{"compound": "reaction Ru(CH2CHCHCH2)(PhEt)(g) + 2 N2H4(g) → Ru(s) + PhEt(g) + 4 HCN(g) + 5 H2(g)", "system": "PhEt: ethylbenzene", "method": "RPBE//rev-vdW-DF2", "remark": "this method missed its lab check, putting depositions too far uphill", "reaction energy (electronic) [eV]": 2.64, "Gibbs free energy change at 200 °C for gaseous reactants and products each at 1 bar [eV]": -3.45, "Gibbs free energy change at 300 °C for gaseous reactants and products each at 1 bar [eV]": -4.45, "Gibbs free energy change at 400 °C for gaseous reactants and products each at 1 bar [eV]": -5.45}
{"compound": "rhodium silicide", "space_group": "Pnma", "method": "RPBE on rescaled r²SCAN geometries", "formation energy [eV per atom]": -0.80, "expt.": "RhSi (P213): formation enthalpy = -122.17 kJ/mol, or -0.63312 eV/atom"}
{"compound": "In-Ga-O in the amorphous phase (In:Ga at. ratio 1:2)", "system": "O atom (bonded to 2 In and 1 Ga; 3.95 Å from the defect) at interstitial H (charge +1; as a hydroxyl; nearest metals Ga at 2.3 Å, In at 2.5 Å, In at 2.5 Å, Ga at 2.7 Å and Ga at 2.9 Å)", "method": "LAK on r²SCAN geometries", "remark": "such values missed their lab check; a learned potential made the glass", "C_Q(¹⁷O) [MHz]": 2.92}
{"compound": "NH2/NH-terminated β-Si3N4(0001) (6.0 NH2 nm⁻², 6.0 NH nm⁻²)", "system": "gain peak (mostly the twist of NH2 bonded to Mo and Si) in the infrared difference spectrum (after less before, reacting groups only, field normal to the surface, 20 cm-1 line width) of the step Mo(CO)6 → Mo(CO)5* + CO, 1.5 nm² per periodic cell", "method": "r²SCAN+rVV10", "remark": "such values missed their lab check in r2SCAN+rVV10; the product may have lower forms", "wave number (harmonic) [1/cm]": 1086}
{"compound": "gallium nitride", "space_group": "P63mc", "system": "WZ structure, constant hydrostatic P = 8 GPa, (0001)[1-100] shear loading, other σij relaxed, stress and strain referenced to the unsheared crystal at P", "method": "r2SCAN meta-GGA", "Cauchy shear stress at 21% shear strain [GPa]": 17.0, "Cauchy shear stress at 24.5% shear strain [GPa]": 18.6, "Cauchy shear stress at 28% shear strain [GPa]": 19.9, "Cauchy shear stress at 31.5% shear strain [GPa]": 20.7, "Cauchy shear stress at 35% shear strain [GPa]": 20.4}
{"compound": "unimolecular gas-phase decomposition of Al(SiCl3)Cl2 to AlCl2 + SiCl3", "method": "PBE0-D3(BJ)//ωB97X-D3(BJ)", "remark": "not checked against measurements", "bond dissociation energy D_0 [eV]": 2.88}
{"compound": "rutile TiO2 with 4 La for Ti and 2 O vacancies in 8 formula units", "system": "lowest arrangement found, stress-free, space group Cc, the ideal rutile cell's axes a ≤ b, single domain at 0 K and fixed strain", "method": "r²SCAN+rVV10 with PBEsol's Born charges and ε∞", "remark": "this method missed its lab check; the rutile cell is probably only metastable; the rutile cell is partly reconstructed; undoped rutile TiO2 comes out much too soft", "smallest principal component of the static permittivity tensor": 19.1, "intermediate principal component of the diagonalized static dielectric tensor": 19.4, "max. principal static k-value": 31.3}
{"compound": "amorphous indium gallium oxide (In:Ga = 1:1) with self-trapped holes forming a peroxide defect of charge +2", "system": "within a few Å of a VBM O site (initial bond lengths: O–Ga 1.88 Å, O–In 2.06 and 2.08 Å), EF = E_CBM, vs. defect-free film", "method": "DD-PBE0", "remark": "a learned potential made the glass; not checked against measurements, and a related check on crystals missed; one site in one model", "formation energy of the defect in the +2 charge state [eV]": 4.21}
{"compound": "sublimation Ga2(C2H4S2)2(Me)2(s) → Ga2(C2H4S2)2(Me)2(g) (C2H4S2 has SMILES [S-]CC[S-])", "system": "molecular solid, P-1, 1 f.u. per primitive cell", "method": "PBE0-D4//rev-vdW-DF2", "remark": "the same calculation in rev-vdW-DF2 missed its lab check on differences between like compounds; a free molecule has an imaginary mode", "static sublimation energy without vibrational contributions [kJ mol⁻¹]": 144.6, "solid-to-gas enthalpy change at 298 K [kJ mol⁻¹]": 137.8, "van der Waals (D4) contribution to the static-lattice sublimation energy [kJ mol⁻¹]": 135.9}
{"compound": "gas-phase ion-pair formation e⁻ + ZrCpMe → ZrMe⁺ + Cp⁻ + e⁻", "method": "ωB97M-V//ωB97X-D3(BJ)", "remark": "not checked against measurements", "thermochemical threshold at 0 K [eV]": 8.91}
{"compound": "first transition state in the aqueous cleavage of the Si-O bond of Si(CH3)2(OH)-OSi(OH)3 (a cluster model of a low-k organosilicate) by OH⁻", "system": "3 further explicit waters, etchant at 1 mol/L, associative path; at this point: Si-O forms", "method": "ωB97M-V/SMD//B3LYP-D4", "Wiberg bond index (WBI) for the Si-O bond to the departing group": 0.71, "IAO partial charge of the central Si [e]": 1.69, "leaving-oxygen IAO charge [e]": -1.01, "Wiberg bond index of the forming Si–O bond": 0.20}
{"compound": "In-Zn-O in the amorphous phase (In:Zn at. ratio 1:1)", "system": "O atom (neighbours Zn at 1.91 Å (which has 4 O), Zn at 1.93 Å (3 O), In at 2.19 Å (5 O), In at 2.41 Å (6 O); 3.43 Å from the defect) at an O vacancy (charge +2; the missing O was bonded to 2 In and 1 Zn; nearest metals In at 2.0 Å, In at 2.1 Å, Zn at 2.8 Å, Zn at 3.3 Å and Zn at 3.5 Å)", "method": "HSE06 on r²SCAN geometries", "remark": "such values missed their lab check; a learned potential made the glass", "C_Q(¹⁷O) [MHz]": 2.86, "electric field gradient asymmetry parameter": 0.31}
{"compound": "gas-phase reaction Si(CH3)3(OH) → Si(CH2)(CH3)2 + H2O", "method": "r²SCAN-D4//PBE0-D3(BJ)", "remark": "not checked against measurements", "ΔHr(T = 298 K) [kJ mol⁻¹]": 316.6}
{"compound": "gas-phase reaction Ni(CO)3(PEt3) → Ni(CO)2(PEt3) + CO", "method": "a collision-limit estimate on r²SCAN-D4//PBE0-D3(BJ)", "remark": "not checked against measurements", "log10 of the upper limit to the high-pressure-limit rate constant (s⁻¹) at 200 °C": 1.5, "log10 of the upper limit to the high-pressure-limit rate constant (s⁻¹) at 300 °C": 4.6, "log10 of the upper limit to the high-pressure-limit rate constant (s⁻¹) at 400 °C": 6.7}
{"compound": "amorphous InGaZnO4 of low density (5.53 g/cm³)", "system": "Zn atom (bonded to 4 O; 3.47 Å from the defect) at interstitial H (charge +1; as a hydroxyl; nearest metals Zn at 2.3 Å, Ga at 2.4 Å, Zn at 2.8 Å, Zn at 2.9 Å and Zn at 3.1 Å)", "method": "r2SCAN meta-GGA", "remark": "such values missed their lab check; a learned potential made the glass", "electric quadrupole interaction constant C_Q(⁶⁷Zn) [MHz]": -18.3, "electric field gradient asymmetry parameter": 0.77}
{"compound": "asymmetric coincidence-site-lattice GB in bcc Mo, Σ = 75, 52.2°, (3 -4 0)/(2 -11 10), with O interstitial", "system": "site no. 73 of 142 in order of increasing energy from a machine-learning potential, 0.67 solutes per nm²", "method": "PBEsol + Landauer transport", "remark": "the same calculation in r2SCAN missed its lab check on pure metals' clean boundaries", "added area-specific resistance vs. the undoped boundary [fΩ m²]": 0.047, "resistance-area product [fΩ m²]": 0.953, "mean electron reflectivity seen from the (3 -4 0) grain [%]": 54.0, "mean electron reflectivity seen from the (2 -11 10) grain [%]": 53.3, "conductance per area from the Landauer formula [×10¹⁵ S/m²]": 0.5632}
{"compound": "the aqueous cleavage of the Al-O bond of AlF2(H2O)-OAl(OH)2(H2O) (a cluster model of Al2O3) by acid hydrolysis with H3O⁺", "system": "3 further explicit waters, etchant at 1 mol/L, hydrolysis", "method": "ωB97M-V/C-PCM//B3LYP-D4", "remark": "this method missed its lab check; the metal has fewer neighbors than in many solids, so may react far more easily than its film; the metal may hold too few waters; ωB97M-V's barriers on metals are below measured ones; forms with a further bridge, which can be much lower, were left out", "Δ‡G at 25 °C (greatest increase from the reactants or any preceding local minimum) [kJ mol⁻¹]": 60.8, "common logarithm of the transition-state theory (TST) rate per bond per second in 1 molar etchant at 25 °C": 2.1}
{"compound": "In-Ga-Zn oxide (amorphous, 2:1:2 metal atomic ratio)", "system": "O atom (bonded to 2 Ga and 1 Zn; 3.62 Å from the defect) at interstitial H (charge -1; as a hydroxyl; nearest metals Zn at 2.3 Å, Ga at 2.5 Å, Ga at 2.5 Å, Zn at 2.6 Å and Zn at 2.8 Å)", "method": "r2SCAN meta-GGA", "remark": "such values missed their lab check; a learned potential made the glass; metals trap two of the electrons, and in HSE06 such forms are almost never as stable as charge +1", "C_Q(¹⁷O) [MHz]": 5.46, "electric field gradient asymmetry parameter": 0.46}
{"compound": "the gas-phase dissociative ionization e⁻ + TiCl3(OEt) → TiCl3 + OEt⁺ (rearranged) + 2 e⁻", "method": "PBE0-D3(BJ)//ωB97X-D3(BJ)", "remark": "not checked against measurements", "thermochemical threshold at 0 K [eV]": 10.30}
{"compound": "gaseous VCl3(NMe2)⁺", "system": "singlet, cation of: trichloro(dimethylamido)vanadium", "method": "B2GP-PLYP-D3(BJ)//ωB97X-D3(BJ)", "singlet–triplet electronic energy gap (ET − ES) [eV]": 1.53}
{"compound": "decomposition of adsorbed CH3C(C)CH to adsorbed CH3CCH and adsorbed atomic carbon on Al/Sc-terminated Al3Sc(111)", "method": "rev-vdW-DF2", "remark": "this method missed its lab check", "energy barrier for the surface reaction from the adsorbed initial state [eV]": 1.40}
{"compound": "isolated neutral Na–Pt atom pair", "system": "energetically lowest electronic state obtained", "method": "scalar-relativistic r²SCAN", "relative energy E_rel of the second-lowest vs. the lowest electronic configuration found at 0.9 Å [eV]": 0.07, "relative energy E_rel of the second-lowest vs. the lowest electronic configuration found at 1 Å [eV]": 0.13, "relative energy E_rel of the second-lowest vs. the lowest electronic configuration found at 1.1 Å [eV]": 0.25, "relative energy E_rel of the second-lowest vs. the lowest electronic configuration found at 1.2 Å [eV]": 0.66, "relative energy E_rel of the second-lowest vs. the lowest electronic configuration found at 1.8 Å [eV]": 0.52, "relative energy E_rel of the second-lowest vs. the lowest electronic configuration found at 2 Å [eV]": 0.12}
{"compound": "monoclinic Hf0.5Zr0.5O2 (P21/c) alloyed with Ce at 6.25% of the metal sites", "system": "in-plane lattice fixed to the polar phase's (001) plane at +2% biaxial strain, most stable orientation of this phase, one Hf15Zr15Ce2O64 special quasirandom structure", "method": "HSE06 on r²SCAN+rVV10 geometries", "remark": "not checked against measurements", "offset of the highest occupied level from that of the polar Pca2_1 film, aligned at the anions [eV]": 0.05, "conduction band edge relative to that of the polar Pca21 film, with levels aligned at the anions [eV]": 0.27}
{"compound": "wurtzite zinc oxide", "system": "Zn vacancy next to an In-on-Zn substitution, charge 0, spin 1/2, about C1 symmetry, nucleus: O with 4 Zn at 1.96 to 1.99 Å, 3.01 Å from the atom with the most spin", "method": "PBEsol on HSE06 geometries", "¹⁷O isotropic hyperfine coupling constant [MHz]": -1.40, "axial component of the ¹⁷O hyperfine tensor, (A∥ − A_iso)/2 [MHz]": -6.76, "eQV_zz/h at the ¹⁷O nucleus [MHz]": -0.53, "integrated spin magnetization in the atom's Voronoi volume [electrons]": 0.040}
{"compound": "gas-phase reaction AlMe2(SiH3) → AlMe(SiH3) + Me", "method": "a collision-limit estimate on CCSD(T)//PBE0-D3(BJ)", "remark": "not checked against measurements", "log10 of the upper limit to the high-pressure-limit rate constant (s⁻¹) at 200 °C": -19.1, "log10 of the upper limit to the high-pressure-limit rate constant (s⁻¹) at 300 °C": -12.7, "log10 of the upper limit to the high-pressure-limit rate constant (s⁻¹) at 400 °C": -8.1}
{"compound": "O in place of one Si atom 4.6 Å below the Si-terminated NiSi2(111) surface", "system": "O relaxes off the site", "method": "RPBE on rescaled rev-vdW-DF2 geometries", "remark": "the same calculation in rev-vdW-DF2 missed its lab check on pure metals", "O-for-Si substitutional energy with μ(O) = E(H2O, gas) − E(H2, gas) and μ(Si) = E(solid Si) per atom [eV]": 1.94}
{"compound": "e + SiF3(NCO) → F + SiF2(NCO)+ + 2e (dissociative ionization, gas phase)", "method": "B2GP-PLYP-D3(BJ)//ωB97X-D3(BJ)", "remark": "not checked against measurements", "thermochemical threshold at 0 K [eV]": 15.18}
{"compound": "the gas-phase reaction [BH2(vinyl)]2 → 2 BH2(vinyl)", "method": "ωB97M-V//PBE0-D3(BJ)", "remark": "not checked against measurements", "reaction enthalpy for dissociation at 298 K [kJ mol⁻¹]": 118.0, "reaction Gibbs energy, ΔrG, at T = 298 K and p = 1 bar [kJ mol⁻¹]": 63, "reaction Gibbs energy, ΔrG, at T = 500 K and p = 1 bar [kJ mol⁻¹]": 24, "reaction Gibbs energy, ΔrG, at T = 700 K and p = 1 bar [kJ mol⁻¹]": -14}
{"compound": "AlN (wurtzite), Zn content 8.33% and Zr content 8.33% of cation sites", "system": "(0001) film, -2% biaxial strain, one Al40Zn4Zr4N48 SQS, single-domain", "method": "r2SCAN meta-GGA", "remark": "the same calculation in r2SCAN+rVV10 missed its lab check", "effective piezoelectric coefficient d33,f of a clamped film along the film normal [pm/V]": 3.58}
{"compound": "O in place of one Si atom 5.6 Å below the Si-terminated ZrSi2(021) surface", "system": "axes c < a < b", "method": "rev-vdW-DF2", "vertical offset of O above the highest atoms of the clean substrate [Å]": -4.91, "off-centre displacement of the oxygen atom [Å]": 0.78, "shortest O–Si distance [Å]": 1.81, "shortest O–Zr distance [Å]": 2.20, "partial charge on O from Bader analysis [e]": -1.44, "maximum relaxation distance of any host atom [Å]": 0.15}
{"compound": "diamond-cubic germanium", "space_group": "Fd-3m", "system": "Mo at a substitutional site, neutral defect with 2 unpaired electrons, concentration 1 × 10²⁰ cm⁻³", "method": "r²SCAN + T-matrix and Boltzmann transport", "remark": "this method missed its lab check; leaves out scattering by the defect's spin or reorientation", "lattice thermal conductivity at 300 K with a boundary scattering length of 20 nm [W m-1 K-1]": 6.95, "lattice thermal conductivity at 300 K with a boundary scattering length of 100 nm [W m-1 K-1]": 13.6, "lattice thermal conductivity at 300 K with a boundary scattering length of 1000 nm [W m-1 K-1]": 23.5}
{"compound": "GaAs(110), with one OH on each top Ga and one H on each top As", "system": "etch step *Ga + *AsH2 + HCl(g) → *Ga-Cl + AsH3(g) (HCl turning AsH2 into AsH3; once the site has reacted with 1 HCl), 1.35 nm² slab cell", "method": "RPBE//r²SCAN+rVV10", "remark": "not checked against measurements; a barrierless path may exist; a better way to the gas may need less; a higher saddle may lie on the way; a lower path may exist; a surface atom is also pulled from its site; other bonds change too; the saddle covers only a later part of the step; the surface is metastable, as it has a lower form", "overall activation barrier including product desorption (maximum energy increase from any state to a subsequent one) [eV]": 0.94}